Crystal & Space group & Case & Theory & Result \\
\hline
MgScGa & P31m & Cd substituting for Ga (next to 6 Mg and 3 Sc), 1 in 9 & r2SCAN meta-GGA & lattice constant a 7.001 Å; lattice constant c 4.267 Å; mean distance from the doped site to its 9 nearest neighbours 2.857 Å; change in volume per atom 1.198 % \\
Al2NbHf3 & P-3m1 & W_Hf (11-fold site), site fraction 1/18 & r2SCAN meta-GGA & lattice constant a 4.754 Å; mean distance from the doped site to its 11 nearest neighbours 2.920 Å; change in volume per atom -0.693 % \\
cubic mercury telluride & F-43m & Zr_Hg, site fraction 1/16 & r2SCAN meta-GGA & lattice constant a 6.591 Å; mean distance from the doped site to its 4 nearest neighbours 2.825 Å; change in volume per atom 0.749 % \\
ordered Mg0.2Cd0.8S & I-4 & Te_S (next to 3 Cd and 1 Mg), x_Te = 5% & r2SCAN meta-GGA & lattice constant a 9.276 Å; lattice constant c 5.871 Å; mean distance from the doped site to its 4 nearest neighbours 2.767 Å; change in volume per atom 1.723 % \\
macedonite (lead titanate) & - & As_Ti, site fraction 1/8 & r2SCAN meta-GGA & lattice constant a 3.837 Å; lattice constant c 4.549 Å; mean distance from the doped site to its 5 nearest neighbours 1.923 Å; change in volume per atom 1.101 % \\
Hf2S3 & R-3 & - & r2SCAN meta-GGA & lattice constant a 6.193 Å; lattice constant c 18.32 Å; density 7.421 g/cm³; mean distance to the nearest neighbour 2.561 Å; shortest distance between two atoms 2.559 Å \\
scandium(III) sulfide (Sc2S3) & Fddd & Te_S (site 1 of 2), site fraction 1/24 & r2SCAN meta-GGA & lattice constant a 7.416 Å; lattice constant b 10.58 Å; lattice constant c 22.16 Å; mean distance from the doped site to its 4 nearest neighbours 2.843 Å; change in volume per atom 1.761 % \\
BaBF5 & Amm2 & - & HSE06 hybrid DFT & lattice constant a 5.312 Å; lattice constant b 4.839 Å; lattice constant c 7.678 Å; density 4.091 g/cm³; mean distance to the nearest neighbour 1.744 Å; mean distance from Ba to its 13 nearest neighbours 2.939 Å \\
Cu13Au3 & Amm2 & - & r2SCAN meta-GGA & lattice constant a 7.283 Å; lattice constant b 7.427 Å; lattice constant c 7.506 Å \\
WPd2Ag & P4/mmm & Au substituting for Ag, 12.5% Au & r2SCAN meta-GGA & lattice constant a 2.787 Å; lattice constant c 8.006 Å; mean distance from the doped site to its 12 nearest neighbours 2.856 Å; change in volume per atom 0.116 % \\
Zn3S2Se & P63mc & - & r2SCAN meta-GGA & lattice constant a 3.870 Å; lattice constant c 19.07 Å \\
SnHfS2Te2 & Cm & Sb_Te (site 3 of 3), site fraction 1/12 & r2SCAN meta-GGA & lattice constant a 13.59 Å; lattice constant b 7.582 Å; lattice constant c 7.880 Å; mean distance from the doped site to its 3 nearest neighbours 3.022 Å; change in volume per atom 2.326 % \\
BiSc4AsSe2 & P2/m & S_Se (site 2 of 2), site fraction 1/8 & r2SCAN meta-GGA & lattice constant a 6.827 Å; lattice constant b 3.934 Å; lattice constant c 6.905 Å; mean distance from the doped site to its 6 nearest neighbours 2.606 Å; change in volume per atom -0.962 % \\
In2PdLa2 & C2/m & - & r2SCAN meta-GGA & lattice constant a 12.42 Å; lattice constant b 4.084 Å; lattice constant c 13.02 Å; density 7.019 g/cm³; mean distance to the nearest neighbour 2.876 Å; β of the conventional cell 118.4 ° \\
neptunium disilicide (NpSi2) & C2/c & Ca_Np, site fraction 1/8 & DFT (PBEsol) & lattice constant a 5.515 Å; lattice constant b 5.510 Å; lattice constant c 7.527 Å; mean distance from the doped site to its 12 nearest neighbours 3.031 Å; change in volume per atom 1.008 % \\
Ti6GeSi2 & P31m & - & r2SCAN meta-GGA & lattice constant a 6.901 Å; lattice constant c 3.460 Å \\